First-principles data

TmMn6InSn5 in P-6m2, (0001) surface by r2SCAN → surface energy 0.8 J/m²
Ce8Gd2O19 in P-4m2 by r2SCAN+U → magnetic moment per atom 0.0 μ_B/atom